DFT results

Formula, Case, Functional, Remark, Result
Si(100)-2×1 slab with the dangling bond of every dimer atom saturated by one H, "reaction Si-H* + SiMe3(NHSiMe3) → Si-SiMe3* + SiMe3(NH2) (ligand exchange on a hydrogen-ended surface), 1.18 nm² cell", r²SCAN+rVV10, -, zero-point correction to the activation barrier (from the adsorbed state) 0.09 eV; zero-point correction to the transition-state energy (relative to the separated reactants) 0.09 eV; zero-point correction to the adsorption energy before reaction 0.00 eV; zero-point correction to the reaction energy (from the separated reactants to the separated products) 0.07 eV
amorphous SiO2 with a surface OH density of 4.1 nm⁻², "etch step (*O)2SiF2 + H2S(g) → (*O)SiF2(SH) + *OH (H2S breaking the Si-O back bond; once the site has reacted with 1 HF), at the Si that starts bonded to F at 1.57, F at 1.58, O at 1.60 and O at 1.61 Å, whose 1.61 Å bond breaks, 1.45 nm² cell", r²SCAN+rVV10, "one patch of a glass that a learned potential made; one site of one small amorphous model; the surface is metastable, as it has a lower form", zero-point correction to the activation barrier (from the adsorbed state) -0.04 eV; zero-point correction to the transition-state energy (relative to the separated reactants) 0.01 eV; zero-point correction to the adsorption energy before reaction 0.06 eV; zero-point correction to the reaction energy (from the separated reactants to the product) 0.11 eV